Calculations on Sb replacing Pt in a sheet of PtSe₂ (1 of 12 replaced) with DFT-LDA (remark: doubtful: a missing or small moment may come from starting with too little spin, or none) yield a workfunction of 4.80 eV. Calculations on a (112̄0)-oriented surface of GaBNSb [R3m, no. 160] (t_film = 5.2 Å) with DFT-LDA yield a workfunction of 4.77 eV. With r2SCAN meta-GGA, we obtain for a (1 0 0)-oriented surface of WGeSi [I4mm, no. 107] (t_film = 8.1 Å) a workfunction of 4.95 eV. With DFT (PBEsol), we obtain for a (1 0 0)-oriented surface of Cu₂YGe₂ [I4/mmm, no. 139] (t_film = 8.0 Å) a workfunction of 4.25 eV. With DFT (PBEsol), we obtain for a (1 1 0)-oriented surface of CoHfSi [F4̄3m, no. 216] (t_film = 8.1 Å) a workfunction of 3.82 eV. Calculations on a (0 1 0)-oriented surface of Si₂GeSn [Cm, no. 8] (t_film = 5.1 Å) with DFT (PBEsol) yield a workfunction of 4.21 eV. With DFT (PBEsol), we obtain for a (112̄0)-oriented surface of NbVC₂ [P6̄m2, no. 187] (t_film = 5.9 Å) a workfunction of 3.72 eV. With DFT (PBEsol), we obtain for the (001) surface of CoPt [Pmma] (18.2 Å film) a workfunction of 5.37 eV. Calculations on a two-dimensional crystal of MoTaS₄ [Pmmn, no. 59] (N = 2 layers) with DFT-LDA yield a workfunction of 6.16 eV. Calculations on a slab model of the (112̄0) surface of Al₄P₂S₃ (~8 Å thick, indexed on the ordered crystal's axes) with r2SCAN+D3(BJ) yield a workfunction of 5.71 eV. Calculations on a slab model of the (010) surface of NiHf (approx. thickness 15 Å, Ti instead of the outermost Hf) with DFT (PBE) yield a workfunction of 4.01 eV. With DFT (PBEsol), we obtain for the (100) surface of Cu2NiSn [Pmmn] (4.3 Å film) a workfunction of 4.58 eV.